Computed values

Task: estimate the r2SCAN meta-GGA result for La3HfSc2Ga6 (Cmmm).
Answer: average bond length from Hf to its 8 closest atoms 2.887 Å